Calculated properties

FeTa<sub>5</sub> (P4/mmm)
functional: MACE-MPA-0 (machine-learned potential)
formation energy: -0.04 eV per atom